{"formula": "Ti3Cu", "sg": "Pm-3n", "xc": "WC", "remark": "doubtful: the average over energy may be far from the value at the Fermi level itself, and can even change the other way", "D(E) averaged from about 0.2 eV below to about 0.2 eV above EF [states/eV per atom]": 1.262}
{"formula": "Hf₃Zn", "sg": "#25", "xc": "DFT-PBEsol", "D(E) averaged from about 0.2 eV below to about 0.2 eV above EF [states/eV per atom]": 0.873, "mean Fermi velocity ⟨vF⟩ [10⁵ m/s]": 2.127}
{"formula": "Au₃Cd₂", "sg": "#12", "xc": "LDA (VWN)", "D(E) averaged from about 0.2 eV below to about 0.2 eV above EF [states/eV per atom]": 0.270}
{"formula": "Pt₃Cu", "sg": "#47", "case": "at 7.5 GPa", "xc": "LAK", "D(E) averaged from about 0.2 eV below to about 0.2 eV above EF [states/eV per atom]": 1.235}
{"formula": "GeTaCSn", "sg": "#156", "xc": "DFT-PBEsol", "D(E) averaged from about 0.2 eV below to about 0.2 eV above EF [states/eV per atom]": 0.646}
{"formula": "cubic LuH₂", "case": "-1% biaxial strain in the (111) plane", "xc": "DFT-PBEsol", "D(E) averaged from about 0.2 eV below to about 0.2 eV above EF [states/eV per atom]": 0.190, "mean Fermi velocity ⟨vF⟩ [10⁵ m/s]": 7.234, "strain energy per atom [meV/atom]": 1.693, "mean in-plane normal stress in the tension-positive convention [GPa]": -2.406}
{"formula": "K₂PdPbO₄", "sg": "#119", "case": "on the lattice of Ag2PdPbO4", "xc": "DFT-PBE", "D(E) averaged from about 0.2 eV below to about 0.2 eV above EF [states/eV per atom]": 0.305}
{"formula": "Cu₂Ag₅In₃", "sg": "#6", "case": "+3% biaxial strain in the (001) plane", "xc": "DFT (r2SCAN)", "D(E) averaged from about 0.2 eV below to about 0.2 eV above EF [states/eV per atom]": 0.318}
{"formula": "TiPt₃Si₄", "sg": "#6", "case": "-1.5% biaxial strain in the (001) plane", "xc": "DFT-PBEsol", "remark": "doubtful: the average over energy may be far from the value at the Fermi level itself, and can even change the other way", "D(E) averaged from about 0.2 eV below to about 0.2 eV above EF [states/eV per atom]": 0.571}
{"formula": "ZrCoP", "sg": "#189", "xc": "revTPSS", "D(E) averaged from about 0.2 eV below to about 0.2 eV above EF [states/eV per atom]": 0.633}
{"formula": "Ti₂RuFeO₆", "sg": "#146", "xc": "DFT-PBE", "remark": "doubtful", "D(E) averaged from about 0.2 eV below to about 0.2 eV above EF [states/eV per atom]": 0.444}
{"formula": "Hg₂H", "sg": "#164", "case": "on the lattice of Ag2H", "xc": "DFT-PBEsol", "D(E) averaged from about 0.2 eV below to about 0.2 eV above EF [states/eV per atom]": 0.289, "mean Fermi velocity ⟨vF⟩ [10⁵ m/s]": 11.76}
{"formula": "TiTaW₆", "sg": "#47", "case": "+0.8% biaxial strain in the (001) plane", "xc": "DFT (r2SCAN)", "D(E) averaged from about 0.2 eV below to about 0.2 eV above EF [states/eV per atom]": 0.519, "strain energy per atom [meV/atom]": 2.836, "mean in-plane normal stress in the tension-positive convention [GPa]": 3.786}
{"formula": "antiperovskite La₃AlC", "case": "-1.5% biaxial strain in the (001) plane", "xc": "PBE+D3(BJ)", "remark": "doubtful: the k-mesh, or the interpolation on it, may be too coarse", "D(E) averaged from about 0.2 eV below to about 0.2 eV above EF [states/eV per atom]": 0.708}
{"formula": "BiPd", "sg": "#194", "xc": "DFT (r2SCAN)", "D(E) averaged from about 0.2 eV below to about 0.2 eV above EF [states/eV per atom]": 0.443, "mean Fermi velocity ⟨vF⟩ [10⁵ m/s]": 9.119}
{"formula": "AuGaSSe", "case": "sheet", "xc": "PBEsol+D3(BJ)", "D(E) averaged from about 0.2 eV below to about 0.2 eV above EF [states/eV per atom]": 0.584}
{"formula": "SnTiSe₂Te₂", "sg": "#156", "xc": "DFT (LDA)", "remark": "doubtful: it relaxed to a cell whose proportions differ from the given one's by over 8%", "D(E) averaged from about 0.2 eV below to about 0.2 eV above EF [states/eV per atom]": 0.682}
{"formula": "Ba₂NbTiO₆", "sg": "#123", "case": "-2% biaxial strain in the (110) plane", "xc": "DFT (LDA)", "D(E) averaged from about 0.2 eV below to about 0.2 eV above EF [states/eV per atom]": 0.184, "strain energy per atom [meV/atom]": 12.85, "mean in-plane normal stress in the tension-positive convention [GPa]": -8.380}
{"formula": "PtAg₂H₂", "sg": "#71", "case": "+1.5% uniaxial strain along [010], other dimensions held", "xc": "DFT-PBEsol", "D(E) averaged from about 0.2 eV below to about 0.2 eV above EF [states/eV per atom]": 0.153, "strain energy per atom [meV/atom]": 0.732, "longitudinal stress in uniaxial tension (+) or compression (−) [GPa]": 1.600}
{"formula": "In₃GaSbBi₃", "sg": "#25", "case": "+1% uniaxial strain along [100]", "xc": "DFT (r2SCAN)", "D(E) averaged from about 0.2 eV below to about 0.2 eV above EF [states/eV per atom]": 0.301}
{"formula": "In", "sg": "#194", "xc": "DFT (LDA)", "remark": "doubtful", "D(E) averaged from about 0.2 eV below to about 0.2 eV above EF [states/eV per atom]": 0.436, "mean Fermi velocity ⟨vF⟩ [10⁵ m/s]": 12.25}
{"formula": "theta-TaN", "sg": "#187", "case": "+0.5% biaxial strain in the (0001) plane", "xc": "DFT-PBE", "D(E) averaged from about 0.2 eV below to about 0.2 eV above EF [states/eV per atom]": 0.035}
{"formula": "β-Cr₂N", "sg": "#162", "xc": "r2SCAN+rVV10", "D(E) averaged from about 0.2 eV below to about 0.2 eV above EF [states/eV per atom]": 0.972}
{"formula": "IrPt₃Si₄", "sg": "#6", "case": "on the lattice of IrNi3Si4", "xc": "DFT-PBE", "D(E) averaged from about 0.2 eV below to about 0.2 eV above EF [states/eV per atom]": 0.195}